{"formula": "triclinic CuAuCdGeS₃Te", "sg": "P1, triclinic", "xc": "r2SCAN meta-GGA", "remark": "doubtful: two programs disagree under PBEsol", "calculated smallest direct gap [eV]": 0.809}
{"formula": "orthorhombic RbInSe", "sg": "Cmcm, orthorhombic", "case": "-1% strain applied along the [010] axis", "xc": "DFT (PBEsol)", "energy relative to the unstrained cell [meV/atom]": 0.439, "uniaxial stress, positive in tension [GPa]": -0.429}